Computed values

We ran DD-r2SCAN on the Mg_Si defect in 4H-carborundum (#186) (at a cubic (k) Si lattice site, total spin moment 1 μB in the -1 charge state and 0 μB in the -2 charge state) (remark: such values missed their lab check) and found that its vertical emission energy for radiative electron capture at charge state -1 is 1.76 eV, its vertical electron photoionization energy of the defect in charge state -2 is 2.55 eV, its photon energy of vertical emission on hole capture at charge -2, if radiative is 0.95 eV and its E_abs for hole photoemission to the valence band from q = -1 (vertical) is 1.74 eV. We ran HISS on Cd on Ga's site next to a vacancy of N in wurtzite GaN (P63mc) (net spin 0 μB at charge +2 and 1 μB at charge +1) (remark: one charge is never the lowest (negative U); such values missed their lab check) and found that its vertical emission energy for radiative electron capture at charge state +2 is 1.95 eV, its vertical electron photoionization energy of the defect in charge state +1 is 3.83 eV, its photon energy of vertical emission on hole capture at charge +1, if radiative is 0.23 eV and its E_abs for hole photoemission to the valence band from q = +2 (vertical) is 2.11 eV. When Co on Hf's site in HfZrO4 (Pc) (net spin 4 μB at charge -1 and 3 μB at charge -2) is calculated with DD-r2SCAN (remark: the host also self-traps holes; such values missed their lab check), the photon energy of vertical emission on hole capture at charge -2, if radiative is 1.27 eV and the E_abs for hole photoemission to the valence band from q = -1 (vertical) is 3.50 eV. When the S_Ge defect in diamond-cubic germanium (#227) (total spin moment of 1 μB in the +1 charge state and 0 μB in the 0 charge state) is calculated with DFT-HSE06 (remark: it has rearranged away from the named sites; such energies were too low in their lab check), the vertical emission energy for radiative electron capture at charge state +1 is 0.22 eV and the E_abs for hole photoemission to the valence band from q = +1 (vertical) is 0.57 eV. We ran HISS on a Sn_Si-H_i pair in elemental silicon-I (M_tot = 0 μ_B at q = +1, M_tot = 1 μ_B at q = 0, metastable state at q = +1) (remark: one charge is never the lowest (negative U); such values missed their lab check) and found that its vertical emission energy for radiative electron capture at charge state +1 is 1.01 eV, its vertical electron photoionization energy of the defect in charge state 0 is 1.35 eV, its photon energy of vertical emission on hole capture at charge 0, if radiative is 0.07 eV and its E_abs for hole photoemission to the valence band from q = +1 (vertical) is 0.41 eV. We ran DFT-r2SCAN on Hf on C's site in C (Fd-3m) (net spin 1 μB at charge +1 and 0 μB at charge 0) (remark: such energies were too low in their lab check) and found that its vertical emission energy for radiative electron capture at charge state +1 is 3.93 eV and its E_abs for hole photoemission to the valence band from q = +1 (vertical) is 0.42 eV. When the Al_Si defect in tetragonal HfSiO4 (hafnium(IV) silicate) (#141) (total spin moment of 1 μB in the 0 charge state and 0 μB in the -1 charge state) is calculated with DFT-HSE06 (remark: the same atoms are lower as another defect; such energies were too low in their lab check), the vertical emission energy for radiative electron capture at charge state 0 is 5.24 eV and the E_abs for hole photoemission to the valence band from q = 0 (vertical) is 2.00 eV. When Hg on Ga's site in β-Ga2O3 (C2/m) (on the Ga site with 6 O neighbours at a mean 2.00 Å, net spin 1 μB at charge 0 and 0 μB at charge -1) is calculated with DFT-HSE06 (remark: such energies were too low in their lab check), the vertical emission energy for radiative electron capture at charge state 0 is 1.53 eV and the vertical electron photoionization energy of the defect in charge state -1 is 3.50 eV. We ran HISS on the N_O defect in monoclinic hafnium(IV) oxide (O site in a shell of 4 Hf, mean radius 2.20 Å, charge states 0 and -1 with net moments of 1 μB and 0 μB respectively, the 0 state being metastable) (remark: one charge is never the lowest (negative U); the host also self-traps holes; such values missed their lab check) and found that its photon energy of vertical emission on hole capture at charge -1, if radiative is 0.82 eV and its E_abs for hole photoemission to the valence band from q = 0 (vertical) is 3.52 eV. We ran DD-r2SCAN on Si on N's site next to a vacancy of N in beta-Si3N4 (P63/m) (on the N site with 3 Si neighbours at a mean 1.74 Å and the N site with 3 Si neighbours at a mean 1.74 Å, net spin 0 μB at charge -2 and 1 μB at charge -3) (remark: such values missed their lab check) and found that its vertical emission energy for radiative electron capture at charge state -2 is 0.10 eV, its vertical electron photoionization energy of the defect in charge state -3 is 1.71 eV, its photon energy of vertical emission on hole capture at charge -3, if radiative is 5.24 eV and its E_abs for hole photoemission to the valence band from q = -2 (vertical) is 6.85 eV. We ran HISS on the Si_Zr defect in baddeleyite (zirconium(IV) oxide) (M_tot = 0 μ_B at q = 0, M_tot = 1 μ_B at q = -1, metastable state at q = 0) (remark: the host also self-traps holes; such values missed their lab check) and found that its photon energy of vertical emission on hole capture at charge -1, if radiative is 2.94 eV. We ran DD-r2SCAN on the Fe_Si defect in α-quartz silicon(IV) oxide (total spin moment of 3 μB in the +1 charge state and 4 μB in the 0 charge state) (remark: such values missed their lab check) and found that its vertical emission energy for radiative electron capture at charge state +1 is 7.03 eV, its vertical electron photoionization energy of the defect in charge state 0 is 10.05 eV, its photon energy of vertical emission on hole capture at charge 0, if radiative is 0.53 eV and its E_abs for hole photoemission to the valence band from q = +1 (vertical) is 3.55 eV. When vanadium (V, which isn't a vacancy) on In's site in bixbyite In2O3 (Ia-3) (on the In site with 6 O neighbours at a mean 2.19 Å, net spin 0 μB at charge +2 and 1 μB at charge +1) is calculated with DFT-r2SCAN (remark: the host also self-traps holes; such energies were too low in their lab check), the photon energy of vertical emission on hole capture at charge +1, if radiative is 0.45 eV.